HfO4Zr (space group No. 7), La–W complex (La_Hf–W_Hf), chemically ordered alloy, most stable configuration at every charge state / DD-r2SCAN (remark: not checked against measurements) / charge-state -1 relaxation volume, Fermi level pinned to the valence band edge 12.5 Å^3 / relaxation volume ΔV_rel of the -1 charge state, Fermi energy at the conduction band edge 10.3 Å^3
RuTi (space group No. 221), vacancy-mediated Zr diffusion, from Zr_Ru plus V_Ru, ground-state pair has Zr moved to the Ti sublattice, rich-limit chemical potentials from the elements or vanishing vacancy formation energy, competing compounds neglected / PBEsol on r2SCAN geometries (remark: the same calculation in r2SCAN missed its lab check; a structure wasn't relaxed in its final electronic state; may not be converged with the cell's size; an upper bound; diffusion in real samples may be far faster) / activation energy of diffusion with equilibrium vacancies, Ru-rich 6.68 eV / activation energy of diffusion with equilibrium vacancies, Ti-rich 5.17 eV